First-principles data

Compound & Symmetry & System & Theory & net magnetization [μB per atom] \\
\hline
FeCo$_{3}$S$_{8}$ & R$\bar{3}$ & +1% biaxial strain parallel to (0001) & HSEsol & 0.2 \\